DFT results

We ran r2SCAN ΔSCF on r2SCAN+rVV10 geometries on an F atom (in C5HF6O2; bonded to C; F-C 1.35 Å; one of 3 alike) of reacted hexafluoroacetylacetone (enol) (split into C5HF6O2 (on Hf and O) and H (on O)) on clean m-HfO2(001) (0.95 nm⁻² coverage) (remark: not checked against measurements; the surface is metastable, as it has a lower form; other products may be lower) and found that its core-level F 1s binding-energy shift (relative to F bonded to C in gaseous Hhfac, a mean over 3 such atoms) is -1.90 eV, its initial-state part of the F 1s shift (relative to F bonded to C in gaseous Hhfac, a mean over 3 such atoms) is -1.02 eV and its final-state (screening) part of the F 1s shift (relative to F bonded to C in gaseous Hhfac, a mean over 3 such atoms) is -0.88 eV.

We ran r2SCAN ΔSCF on r2SCAN+rVV10 geometries on an F atom (bonded to Ga of the surface) of reacted XeF2 (split into Xe (with no bond to the surface), F (on Ga) and F (on As)) on bare In0.5Ga0.5As(110) surface (0.69 nm⁻² coverage) (remark: not checked against measurements; the alloy is an ordered stand-in; other products may be lower) and found that its core-level F 1s binding-energy shift (relative to F bonded to Xe in gaseous XeF2) is -3.29 eV, its initial-state part of the F 1s shift (relative to F bonded to Xe in gaseous XeF2) is -1.68 eV and its final-state (screening) part of the F 1s shift (relative to F bonded to Xe in gaseous XeF2) is -1.61 eV.

We ran PBEsol ΔSCF on r2SCAN+rVV10 geometries on an F atom (bonded to C; F-C 1.36 Å; one of 4 alike) of intact adsorbed hexafluorobutadiene on bare Cu(111) (coverage 1.14 per nm²) (remark: not checked against measurements) and found that its core-level F 1s binding-energy shift (relative to F bonded to C in gaseous C4F6, F-C 1.31 Å, after adding the adsorbate-free surface's work function) is -3.97 eV.

We ran PBEsol ΔSCF on r2SCAN geometries on the F-F pair (F_O–F_O) in alpha-quartz germanium oxide (P3_121) (charge 0, atom: F with 1 Ge at 1.78 Å, part of the defect) (remark: such values missed their lab check, which had only other elements) and found that its core-level F 1s binding-energy shift (relative to F on O's site at charge +1) is -3.14 eV.

We ran PBEsol ΔSCF on r2SCAN+rVV10 geometries on an F atom (bonded to W, and to Co of the surface; F-W 1.94 Å, F-surface Co 2.14 Å; one of 2 alike) of intact adsorbed WF6 on bare Co(0001) slab (1.19 nm⁻² coverage) (remark: not checked against measurements; partly dissociated, with a bond stretched by over 18%) and found that its core-level F 1s binding-energy shift (relative to F bonded to W in gaseous WF6, after adding the adsorbate-free surface's work function) is -3.84 eV.

We ran HSE06 ΔSCF on r2SCAN+rVV10 geometries on an F atom (bonded to Zr of the surface) of the adsorbed product of the step WF5* → WF4* + F* (earlier: WF6 dissociates at its bond to F) on clean m-ZrO2(-111) (0.75 nm⁻² coverage) (remark: not checked against measurements; the product may have lower forms) and found that its core-level F 1s binding-energy shift (relative to F bonded to W in gaseous WF6) is -4.80 eV.

We ran r2SCAN ΔSCF on r2SCAN+rVV10 geometries on an F atom (bonded to 3 Ta of the surface; one of 2 alike) of reacted XeF2 (split into Xe (with no bond to the surface) and 2 × F (on Ta)) on bare Ta(110) (coverage 0.81 per nm²) (remark: not checked against measurements; other products may be lower) and found that its core-level F 1s binding-energy shift (relative to F bonded to Xe in gaseous XeF2, after adding the adsorbate-free surface's work function) is -1.05 eV, its initial-state part of the F 1s shift (relative to F bonded to Xe in gaseous XeF2, after adding the adsorbate-free surface's work function) is 1.74 eV and its final-state (screening) part of the F 1s shift (relative to F bonded to Xe in gaseous XeF2, after adding the adsorbate-free surface's work function) is -2.79 eV.

When an F atom (bonded to Mo; F-Mo 1.86 Å) of intact adsorbed MoF6 on bare (010)-oriented β-Ga2O3 surface (0.73 nm⁻² coverage) is calculated with PBEsol ΔSCF on r2SCAN+rVV10 geometries (remark: not checked against measurements; the surface is metastable, as it has a lower form; partly dissociated, with a bond stretched by over 18%; at best metastable, as a reacted form is lower; a bond of the surface opens; less sure, as electrons probably drifted into a level that the hole pulls down), the core-level F 1s binding-energy shift (relative to F bonded to Mo in gaseous MoF6) is -3.19 eV.

When an F atom (bonded to C; one of 2 alike) of intact adsorbed CHF3 on bare (0001)-oriented β-Si3N4 surface (0.67 nm⁻² coverage) is calculated with PBEsol ΔSCF on r2SCAN+rVV10 geometries (remark: not checked against measurements; the surface is metastable, as it has a lower form; at best metastable, as a reacted form is lower; less sure, as electrons probably drifted into a level that the hole pulls down), the core-level F 1s binding-energy shift (relative to F bonded to C in gaseous CHF3) is 0.43 eV.